transition-state theory on r2SCAN+rVV10 gives the reaction Ge-Se + HF → Ge-F + H-Se of one molecule with one Ge-Se bond in GeSe with an amorphous structure (at a typical Ge–Se–Ge linkage of 98°, breaking bond 2.4 Å, target Ge bonded to 4 Se, leaving Se to 2 Ge) (remark: not checked against measurements; a learned potential made the glass; the highest of 2 saddles; no tunnelling or back reaction) a pre-exponential factor including the ZPE term at 900 °C (log10 of the value in s⁻¹) of 13.0. transition-state theory on r2SCAN+rVV10 gives the reaction Si-OH + H2S → Si-SH + H2O of one molecule with one Si-OH bond in amorphous SiO2 with one OH group to six Si (modelled as Si36O75H6) (at one 1.61 Å bond picked as typical, with the attacked Si bonded to 4 O, and the leaving O to 1 H and 1 Si at an angle of 120° to the bond) (remark: not checked against measurements; the glass is a bond-switching model; no tunnelling or back reaction) a pre-exponential factor including the ZPE term at 25 °C (log10 of the value in s⁻¹) of 13.3, a log10 of the rate constant in s⁻¹ from the pre-reaction complex at 400 °C of -2.4, a log10(r/s⁻¹) for the per-bond rate r at 400 °C and an equilibrium gas pressure of 1 bar of -6.8, a pre-exponential factor including the ZPE term at 400 °C (log10 of the value in s⁻¹) of 12.8, a log10 of the rate constant in s⁻¹ from the pre-reaction complex at 900 °C of 4.0 and a log10(r/s⁻¹) for the per-bond rate r at 900 °C and an equilibrium gas pressure of 1 bar of -1.6. transition-state theory on r2SCAN+rVV10 gives the reaction Si-O + CH3OH → Si-OCH3 + H-O of one molecule with one Si-O bond in amorphous organosilicate dielectric (SiCOH) containing one -CH3 group per silicon atom (simulated as Si22C22O33H66) (at one Si–O–Si linkage of 127°, 1.64 Å breaking bond selected for a low-energy saddle point, target Si bonded to 3 O and 1 C, leaving O to 2 Si) (remark: not checked against measurements; the glass is a bond-switching model; no tunnelling or back reaction) a pre-exponential factor including the ZPE term at 900 °C (log10 of the value in s⁻¹) of 11.6. transition-state theory on r2SCAN+rVV10 gives the reaction C=C + HBr → C(Br)-CH of one molecule with one C=C bond in hydrogenated a-C containing 36 atom % H (C96H54 supercell) (chosen C=C bond of 1.32 Å (attacked C: 3 C neighbours, other C: 3 C neighbours at 116° and 126° to the bond)) (remark: not checked against measurements; the glass is a bond-switching model; rough, as the saddle's unstable mode wasn't resolved; no tunnelling or back reaction) a pre-exponential factor including the ZPE term at 25 °C (log10 of the value in s⁻¹) of 9.3, a pre-exponential factor including the ZPE term at 400 °C (log10 of the value in s⁻¹) of 10.4 and a pre-exponential factor including the ZPE term at 900 °C (log10 of the value in s⁻¹) of 10.7. transition-state theory on r2SCAN+rVV10 predicts that the reaction Se-Se + H2 → Se-H + H-Se of one molecule with one Se-Se bond in amorphous GeSe2 (at one 2.41 Å bond picked for a low transition state, with the attacked Se bonded to 1 Ge and 1 Se, and the leaving Se to 1 Se and 1 Ge at an angle of 96° to the bond) (remark: not checked against measurements; a learned potential made the glass; no tunnelling or back reaction) has a pre-exponential factor including the ZPE term at 25 °C (log10 of the value in s⁻¹) of 11.6, a log10 of the rate constant in s⁻¹ from the pre-reaction complex at 400 °C of 2.1, a log10(r/s⁻¹) for the per-bond rate r at 400 °C and an equilibrium gas pressure of 1 bar of -3.5, a pre-exponential factor including the ZPE term at 400 °C (log10 of the value in s⁻¹) of 11.2, a log10 of the rate constant in s⁻¹ from the pre-reaction complex at 900 °C of 5.8 and a log10(r/s⁻¹) for the per-bond rate r at 900 °C and an equilibrium gas pressure of 1 bar of 1.0. transition-state theory on r2SCAN+rVV10 gives the reaction As-Se + NH3 → As-NH2 + H-Se of one molecule with one As-Se bond in As2Se3 with an amorphous structure (at a typical As–Se–As linkage of 88°, breaking bond 2.5 Å, target As bonded to 3 Se, leaving Se to 2 As) (remark: not checked against measurements; a learned potential made the glass; the attacked bond doesn't fully break; no tunnelling or back reaction) a pre-exponential factor including the ZPE term at 900 °C (log10 of the value in s⁻¹) of 12.9. transition-state theory on r2SCAN+rVV10 predicts that the reaction Si-O + HBr → Si-Br + H-O of one molecule with one Si-O bond in fluorosilicate glass (SiOF) with 7% F (modelled as Si36F8O68) (at one 1.59 Å bond picked as typical, with the attacked Si bonded to 1 F and 3 O, and the leaving O to 2 Si at an angle of 153° to the bond) (remark: not checked against measurements; the glass is a bond-switching model; the attacked bond doesn't fully break; no tunnelling or back reaction) has a pre-exponential factor including the ZPE term at 25 °C (log10 of the value in s⁻¹) of 11.0, a log10 of the rate constant in s⁻¹ from the pre-reaction complex at 400 °C of -2.7, a log10(r/s⁻¹) for the per-bond rate r at 400 °C and an equilibrium gas pressure of 1 bar of -8.2, a pre-exponential factor including the ZPE term at 400 °C (log10 of the value in s⁻¹) of 11.6, a log10 of the rate constant in s⁻¹ from the pre-reaction complex at 900 °C of 3.6 and a log10(r/s⁻¹) for the per-bond rate r at 900 °C and an equilibrium gas pressure of 1 bar of -2.4. transition-state theory on r2SCAN+rVV10 gives the reaction Si-O + NH3 → Si-NH2 + H-O of one molecule with one Si-O bond in amorphous Si44O66 (SiOₓ, x = 1.5) (one Si–O–Si linkage of 141° picked for low TS energy, reacting bond 1.64 Å, with 3 O and 1 Si on the attacked Si and 2 Si on the leaving O) (remark: not checked against measurements; the glass is a bond-switching model; no tunnelling or back reaction) a pre-exponential factor including the ZPE term at 900 °C (log10 of the value in s⁻¹) of 13.4. transition-state theory on r2SCAN+rVV10 predicts that the reaction Si-N + HCl → Si-Cl + H-N of one molecule with one Si-N bond in amorphous Si2N2O (at one 1.72 Å bond picked for a low transition state, with the attacked Si bonded to 1 O and 3 N, and the leaving N to 3 Si at angles of 87° and 122° to the bond) (remark: not checked against measurements; a learned potential made the glass; the highest of 2 saddles; the attacked bond doesn't fully break; no tunnelling or back reaction) has a pre-exponential factor including the ZPE term at 900 °C (log10 of the value in s⁻¹) of 13.1. transition-state theory on r2SCAN+rVV10 gives the reaction Si-O + CH3OH → Si-OCH3 + H-O of one molecule with one Si-O bond in borophosphosilicate glass with a 3:2:14 molar ratio of boron to phosphorus to silicon (model composition Si28B6P4O75) (at one Si–O–P site with a 137° angle, chosen for a low-energy product, scissile bond 1.64 Å, 4 O on the attacked Si, 1 P and 1 Si on the leaving O) (remark: not checked against measurements; the glass is a bond-switching model; no tunnelling or back reaction) a pre-exponential factor including the ZPE term at 900 °C (log10 of the value in s⁻¹) of 11.3. transition-state theory on r2SCAN+rVV10 gives the reaction Ge-S + HCl → Ge-Cl + H-S of one molecule with one Ge-S bond in GeS2 with an amorphous structure (at a typical Ge–S–Ge linkage of 106°, breaking bond 2.22 Å, target Ge bonded to 4 S, leaving S to 2 Ge) (remark: not checked against measurements; a learned potential made the glass; no tunnelling or back reaction) a pre-exponential factor including the ZPE term at 25 °C (log10 of the value in s⁻¹) of 13.3, a log10 of the rate constant in s⁻¹ from the pre-reaction complex at 400 °C of 3.9, a log10(r/s⁻¹) for the per-bond rate r at 400 °C and an equilibrium gas pressure of 1 bar of -0.6, a pre-exponential factor including the ZPE term at 400 °C (log10 of the value in s⁻¹) of 13.0, a log10 of the rate constant in s⁻¹ from the pre-reaction complex at 900 °C of 7.7 and a log10(r/s⁻¹) for the per-bond rate r at 900 °C and an equilibrium gas pressure of 1 bar of 2.3. transition-state theory on r2SCAN+rVV10 gives the reaction Si-O + NH3 → Si-NH2 + H-O of one molecule with one Si-O bond in HfSiO4 with an amorphous structure (local environment of one typical 1.59 Å bond: 4 O around the attacked Si, 1 Si and 1 Hf around the departing O, with a 157° bond angle at the latter) (remark: not checked against measurements; a learned potential made the glass; other bonds change too; includes the molecule's move from another atom, where it may react more easily; the attacked bond doesn't fully break; a higher saddle may lie on the way; no tunnelling or back reaction) a pre-exponential factor including the ZPE term at 25 °C (log10 of the value in s⁻¹) of 14.9, a pre-exponential factor including the ZPE term at 400 °C (log10 of the value in s⁻¹) of 13.7 and a pre-exponential factor including the ZPE term at 900 °C (log10 of the value in s⁻¹) of 13.3. transition-state theory on r2SCAN+rVV10 gives the reaction Si-O + CH3OH → Si-OCH3 + H-O of one molecule with one Si-O bond in phosphosilicate glass (P/Si molar ratio 0.125, simulated as Si32P4O74) (at a typical Si–O–Si linkage of 162°, breaking bond 1.61 Å, target Si bonded to 4 O, leaving O to 2 Si) (remark: not checked against measurements; the glass is a bond-switching model; no tunnelling or back reaction) a pre-exponential factor including the ZPE term at 25 °C (log10 of the value in s⁻¹) of 12.1, a log10 of the rate constant in s⁻¹ from the pre-reaction complex at 400 °C of -3.8, a log10(r/s⁻¹) for the per-bond rate r at 400 °C and an equilibrium gas pressure of 1 bar of -7.8, a pre-exponential factor including the ZPE term at 400 °C (log10 of the value in s⁻¹) of 11.6, a log10 of the rate constant in s⁻¹ from the pre-reaction complex at 900 °C of 2.5 and a log10(r/s⁻¹) for the per-bond rate r at 900 °C and an equilibrium gas pressure of 1 bar of -2.7. transition-state theory on r2SCAN+rVV10 predicts that the reaction Si-O + HCl → Si-Cl + H-O of one molecule with one Si-O bond in compacted SiO2 glass (at a typical Si–O–Si linkage of 139°, breaking bond 1.62 Å, target Si bonded to 4 O, leaving O to 2 Si) (remark: not checked against measurements; the glass is a bond-switching model; the attacked bond doesn't fully break; no tunnelling or back reaction) has a pre-exponential factor including the ZPE term at 25 °C (log10 of the value in s⁻¹) of 13.9, a log10 of the rate constant in s⁻¹ from the pre-reaction complex at 400 °C of 2.3, a log10(r/s⁻¹) for the per-bond rate r at 400 °C and an equilibrium gas pressure of 1 bar of -11.2, a pre-exponential factor including the ZPE term at 400 °C (log10 of the value in s⁻¹) of 13.3, a log10 of the rate constant in s⁻¹ from the pre-reaction complex at 900 °C of 6.8 and a log10(r/s⁻¹) for the per-bond rate r at 900 °C and an equilibrium gas pressure of 1 bar of -4.1. transition-state theory on r2SCAN+rVV10 predicts that the reaction Si-O + H2 → Si-H + H-O of one molecule with one Si-O bond in borosilicate glass (BSG) with 4 B atoms per 15 Si atoms (Si30B8O72 cell) (at a typical Si–O–Si linkage of 136°, breaking bond 1.62 Å, target Si bonded to 4 O, leaving O to 2 Si) (remark: not checked against measurements; the glass is a bond-switching model; no tunnelling or back reaction) has a pre-exponential factor including the ZPE term at 25 °C (log10 of the value in s⁻¹) of 11.5, a log10 of the rate constant in s⁻¹ from the pre-reaction complex at 400 °C of -7.9, a log10(r/s⁻¹) for the per-bond rate r at 400 °C and an equilibrium gas pressure of 1 bar of -13.8, a pre-exponential factor including the ZPE term at 400 °C (log10 of the value in s⁻¹) of 11.4, a log10 of the rate constant in s⁻¹ from the pre-reaction complex at 900 °C of 0.2 and a log10(r/s⁻¹) for the per-bond rate r at 900 °C and an equilibrium gas pressure of 1 bar of -5.1. transition-state theory on r2SCAN+rVV10 gives the reaction Zr-O + H2S → Zr-SH + H-O of one molecule with one Zr-O bond in ZrO2 with an amorphous structure (representative scissile bond of 2.18 Å, attacked Zr center 7-fold coordinated by O, departing O 3-fold by Zr, angled 102° and 103° from that bond) (remark: not checked against measurements; a learned potential made the glass; other bonds change too; the attacked bond doesn't fully break; a higher saddle may lie on the way; no tunnelling or back reaction) a pre-exponential factor including the ZPE term at 25 °C (log10 of the value in s⁻¹) of 14.0, a pre-exponential factor including the ZPE term at 400 °C (log10 of the value in s⁻¹) of 13.4 and a pre-exponential factor including the ZPE term at 900 °C (log10 of the value in s⁻¹) of 13.3.